Q: What does r2SCAN+rVV10 give for Cu2ZnBr4 in No. 121?
A: The magnetization M is 0.00 μB per atom.

Q: What does HSE06 hybrid DFT give for Pb15Ti16SnO48 in No. 99?
A: The theoretical band gap E_g is 2.72 eV.

Q: What does HSE06 hybrid DFT give for Sc(OCN)(OH)2 in No. 46?
A: The theoretical direct gap E_g^dir is 5.22 eV, the density is 1.89 g cm⁻³ and the formation energy with respect to competing phases is 168 meV/atom.

Q: What does HSE06 hybrid DFT give for TiTaVO6 in P-421m?
A: The theoretical direct gap E_g^dir is 2.44 eV.

Task: estimate the r2SCAN, for the best-conducting or the mean polarisation result for LiY3S4 in No. 221.
Answer: interband onset energy (interband ε₂ = 1, best-conducting or average polarisation) 1.40 eV and energy of the first plasmon for the polarisation of highest conductivity or averaged over polarisations 2.27 eV

Task: estimate the r2SCAN+rVV10 result for La4GeSe3 in No. 221.
Answer: shear modulus G 40 GPa and Young's modulus (Y) 100 GPa

Task: estimate the HSE06 hybrid DFT result for Ga5O3(BO3)3 in No. 167.
Answer: magnetization M 0.00 μB per atom

Task: estimate the r2SCAN meta-GGA result for ordered CuSe0.5S0.5 in No. 129.
Answer: absolute reflectance anisotropy between polarizations at 555 nm 3 points